DFT results

Crystal; System; Functional; Remark; Result
cubic diamond (C); pair made of the H interstitial and a substitutional Al atom, charge 0, Cs symmetry, local vibrational mode: the 2nd highest of 2; r²SCAN; -; "proportion of the vibrational mode's kinetic energy localised on the hydrogen of the defect 0.89; mode KE fraction on one C (1.10 Å from defect H) 0.09; fraction of the mode's kinetic energy on one Al atom 1.45 Å from the defect H atom 0.02; vibration angle of the defect's H atom from a ⟨111⟩ direction 22 deg"
the gas-phase dissociation TaFCl2⁺ → TaCl2⁺ + F; -; ωB97M-V//ωB97X-D3(BJ); not checked against measurements; ΔE_diss(0 K) 6.41 eV
amorphous SiO2 with 4.1 OH per nm²; reaction O-H* + SiH3Me → O-SiH2Me* + H2 (SiH3Me = methylsilane), 1.45 nm² cell, gas at 10 Pa; transition-state theory on r2SCAN+rVV10; "not checked against measurements; one patch of a glass that a learned potential made; the slab has a lower form"; "log₁₀ of the Arrhenius prefactor for desorption of the gaseous reaction product, in s⁻¹, at 250 °C 11.8; log10 of the rate coefficient for desorption of the gaseous product in s⁻¹ at 250 °C 12.3"
H/Ru(0001) at a coverage of 1.3 atoms/nm²; recoil ejection of H from the surface, kick along the outward normal to the H atom, which has 3 H-Ru bonds to the surface and is outermost, 0.76 nm² cell at 0 K; RPBE on r2SCAN geometries; the same calculation in r2SCAN missed its lab check on differences between elements' cohesive energies; single-point removal energy of neutral H with no geometry optimization 2.72 eV
bare Mo(110) slab; "C atom (in CH3S; bonded to 3 H and S) of reacted MeSH (split into CH3S (on Mo) and H (on Mo)), coverage 0.89 per nm²"; r2SCAN+rVV10; other products may be lower; "internuclear distance of the carbon-hydrogen bond 1.09 angstrom; internuclear distance of the carbon-sulfur bond 1.83 angstrom; height above the topmost non-hydrogen atom of the adsorbate-free surface 3.6 angstrom"
Ru50Zr50 (amorphous); without spin; r²SCAN; "not checked against measurements; a learned potential made the glass"; "volumetric mass density 8.82 g/cm³; density of states at the Fermi level 0.71 states/(eV atom)"
the gas-phase dissociative ionization e⁻ + GaMe(iBu) → GaMe + iBu⁺ (rearranged) + 2 e⁻; -; ωB97M-V//ωB97X-D3(BJ); not checked against measurements; thermochemical threshold at 0 K 7.59 eV
the aqueous cleavage of the Si-O bond of Si(OSiH3)(CH3)2-OSiH3 (a cluster model of a low-k organosilicate) by acid hydrolysis with H3O⁺; 3 further explicit waters, etchant at 1 mol/L, associative path; LC-ωPBE-D3(BJ)/SMD//B3LYP-D4; "this method missed its lab check; the change with temperature is unreliable; probably too high, as the hydronium must stay beside the bond"; "log10 of the Eyring rate constant per bond (s⁻¹) at 80 °C and 1 M etchant -1.6; log10 of the Eyring rate constant per bond (s⁻¹) at 160 °C and 1 M etchant -0.6"
interstitial H near the amorphous-SiO2-on-amorphous-InGaZnO4 interface (model 2); 0.1 Å into the amorphous InGaZnO4 from interface 1, bonded to 1 O at charge +1, bonded to 1 In + 1 Zn at charge -1; r²SCAN; "one site in one model; shallow levels aren't counted"; q for E_VBM ≤ EF ≤ E_CBM in a-InGaZnO4 1 e
Mo(NH2)Br3* → Mo(NH)Br3* + H* on the Mo/N-terminated β-Mo2N(001) surface; -; harmonic transition-state theory on rev-vdW-DF2; "this method missed its lab check on barriers; the program warned about an electronic state"; log10 kb (s⁻¹ per site, unit coverages) at 300 °C 1.9
monoclinic As2Se3; Al incorporated on the As sublattice, on the 4e site with 3 Se neighbours at a mean 2.42 Å; HSE06; "a further charge may be stable; a charge may not be stable"; highest stable charge q 0.00 e
arsenic replacing one silicon atom in the topmost atomic plane of the cobalt/silicon-terminated (100) surface of CoSi; -; RPBE on rescaled rev-vdW-DF2 geometries; the same calculation in rev-vdW-DF2 missed its lab check on pure metals; energy of the impurity at this site relative to the same kind of site 4.4 Å deep (negative means more stable here) -1.53 eV
amorphous 3:1:1 indium-gallium-zinc oxide; "O atom (neighbours In at 2.03 Å (which has 5 O), In at 2.04 Å (4 O), In at 2.15 Å (6 O); 2.81 Å from the defect) at an O vacancy holding one H (charge -1; as H on metal; the missing O was bonded to 3 In and 1 Ga; nearest metals Ga at 1.7 Å, In at 2.4 Å, In at 2.6 Å, In at 2.9 Å and In at 3.4 Å)"; r2SCAN ΔSCF; "not checked against measurements; a learned potential made the glass; it may ionize in a larger cell; metals trap two of the electrons, and in HSE06 such forms are almost never as stable as charge +1; includes a lasting rearrangement of the glass; without the cell's charged background, about 0.2 eV higher per unit of positive charge"; O 1s chemical shift in binding energy, referenced to the average of all O sites in the defect-free film -1.09 eV
AlBW MAB phase; -; TASK; not checked against measurements; "ballistic-limit conductance per cross-sectional area, current crossing the (001) plane 0.299 ×10¹⁵ S/m²; ballistic-limit conductance per cross-sectional area, current crossing the (100) plane 0.434 ×10¹⁵ S/m²; ballistic-limit conductance per cross-sectional area, current crossing the (010) plane 0.184 ×10¹⁵ S/m²; ballistic-limit conductance per cross-sectional area, current crossing the (110) plane 0.425 ×10¹⁵ S/m²; ballistic-limit conductance per cross-sectional area, current crossing the (101) plane 0.368 ×10¹⁵ S/m²; ballistic-limit conductance per cross-sectional area, current crossing the (011) plane 0.294 ×10¹⁵ S/m²"
elementary step SiCl2F* + * → SiClF* + Cl* on NiSi2(111) with Si termination; -; harmonic transition-state theory on optB88-vdW//rev-vdW-DF2; the same calculation in rev-vdW-DF2 missed its lab check on barriers; "log10(k1/s⁻¹), forward step, T = 200 °C 3.2; log10(k1/s⁻¹), forward step, T = 300 °C 4.8; log10(k1/s⁻¹), forward step, T = 400 °C 6.0; log10 kb (s⁻¹ per site, unit coverages) at 300 °C 5.7"
amorphous InGaZnO4 (a-InGaZnO4); metal atom (of those within 4 Å) whose 1s level changes most at interstitial H (charge +1); HSE06 ΔSCF on r2SCAN geometries; "not checked against measurements; a learned potential made the glass; without the cell's charged background, about 0.2 eV higher per unit of positive charge; some sites include a lasting rearrangement of the glass"; "ΔEB(In 3d) relative to the In average in the defect-free film (minimum of 11 In sites) -0.24 eV; Eb(In 3d, highest of 11 In sites) − Eb(In 3d, defect-free film mean) 0.68 eV; mean In 3d core-level binding-energy shift over the 7 sites bonded to 5 O (relative to the In mean in the defect-free film) 0.32 eV; mean In 3d core-level binding-energy shift over the 4 sites bonded to 6 O (relative to the In mean in the defect-free film) 0.02 eV"